HISS predicts that Sc$_4$CS$_3$ (space group Cmmm, No. 65) has a theoretical bandgap of 0.00 eV.
HSE06 predicts that P substituting for Se in a sheet of Ta2BSe2 (1 in 14) has a density of states within about 0.4 eV of the Fermi energy of 0.263 states/eV per atom.
r2SCAN predicts that a neutral P vacancy (site 3 of 4) in In2PAs (space group P3m1) (48-atom cell) (remark: doubtful: the moment doesn't fit the electron count, so bands are partly filled on this k-mesh) has a theoretical energy separation between the highest filled and lowest empty states of 0.000 eV.
OFR2 gives ZrWMo2S8 (space group P3m1) a density of states within about 0.4 eV of the Fermi energy of 0.143 states/eV per atom.
PBEsol predicts that Al$_2$ZnCu$_2$ (space group P2/c, No. 13) has a density of states within about 0.4 eV of the Fermi energy of 0.233 states/eV per atom.
PBEsol predicts that a (110)-oriented surface of CuFeZr$_3$ (space group C2/m, No. 12) (9.1 Å thick film) has a density of states within about 0.2 eV of the Fermi energy of 1.061 states/eV per atom.
PET-OMat-S (machine-learned potential) predicts that Pt$_2$TiCu$_8$ (space group Cm, No. 8) has a VRH shear modulus G of 50.87 GPa, a Hill-averaged Young's modulus of 137.8 GPa, a max. Γ phonon freq. (computed cell) of 263.1 cm-1, a mixing enthalpy with respect to C2/m Cu$_8$Ti$_3$ and C2/m Cu$_8$Pt$_3$ of -42.37 meV/atom, a ν (Hill average) of 0.355 and a longitudinal sound velocity v$_l$ (polycrystalline) of 4.536 km/s.
AM05 gives Sc$_2$InTlO$_4$ (space group Cm, No. 8) (remark: doubtful: it includes the strain energy of another functional's geometry) a mixing enthalpy with respect to Ima2 TlScO$_2$ and Ima2 InScO$_2$ of -2.942 meV/atom.
PBEsol predicts that a tantalum substitutional on hafnium (Ta$_\text{Hf}$) in SnPd$_9$Hf$_2$ (space group P4/mmm, No. 123) (site fraction 1/4) has a density of states within about 0.4 eV of the Fermi energy of 0.296 states/eV per atom.
r2SCAN gives C substituting for N (next to 1 Hf, 1 Ti and 4 Zr) in Hf2ZrTiN4 (space group P4mm) (1 in 16) a substitution energy E$_{sub}$ of 1.52 eV.
r2SCAN gives a (110)-oriented surface of Cu$_4$Pd$_5$W (space group P4/mmm, No. 123) (5.9 Å thick film) a mean NN distance of 2.585 Å, a height difference between the highest and lowest nuclei in the film of 4.008 Å and a shortest nearest-neighbor distance of 2.536 Å.
HISS gives Zr4SiC2 (space group Cmcm) a density of states within about 0.4 eV of the Fermi energy of 0.339 states/eV per atom.
r2SCAN predicts that Co$_6$Ge$_2$Si (space group P$\bar{6}$2m, No. 189) has a density of states within about 0.4 eV of the Fermi energy of 0.845 states/eV per atom, a DOS spin polarization near E$_F$ of -71.08 % and a largest single-site spin moment (m$_{max}$) of 1.349 Bohr magnetons.
HSE06 predicts that a (110)-oriented surface of AuK$_5$Cl$_4$ (space group C2/m, No. 12) (12.6 Å thick film) has a surface energy γ of 0.29 J/m².
r2SCAN+rVV10 predicts that a chlorine substitutional on selenium (Cl$_\text{Se}$) (site 1 of 3) in PdGeSe$_3$ (space group C2/m, No. 12) (site fraction 1/18) has a substitution energy E$_{sub}$ of 0.35 eV.
PET-MAD-S 1.6 (machine-learned potential) predicts that In$_2$CuAu$_8$ (space group Immm, No. 71) has a formation energy from the elements of -0.09 eV per atom.